| Formula | Space group | Case | Theory | Result |
|---|---|---|---|---|
| Sr$_3$Ga$_2$O$_6$ (strontium gallium oxide) | I4/mmm, tetragonal | (101) face, GaO termination above O, from the bulk band edges | DFT-r2SCAN | ionization potential 4.8 eV |
| barium tellurite | P2$_1$/m, monoclinic | vacant O site, Wyckoff position 2e at (0.85, 0.25, 0.89) | DFT-HSE06 | transition level above valence band (+2/0) 2.04 eV; transition level below conduction band (+2/0) 1.85 eV; transition level above valence band (0/-1) 3.64 eV; transition level below conduction band (0/-1) 0.26 eV |